Calculated properties

According to r2SCAN+rVV10, Sn₄H₈N₂S₂ [C2/c] (+2% biaxial strain parallel to (001)) has an orientationally averaged effective hole mass (harmonic average) of 2.676 m0, an energy relative to the unstrained structure of 0.904 meV/atom and an average in-plane stress (σxx + σyy)/2 (tensile > 0) of 0.431 GPa.
According to HSE06+BSE, SiClF₃ (chlorotrifluorosilane) [Cmc2₁] (at a pressure of 4 GPa) has an exciton binding energy (lowest direct state) of 2.098 eV, an energy of the lowest optically active exciton of 6.115 eV and a refractive index n at 589 nm with electron-hole interaction of 1.553.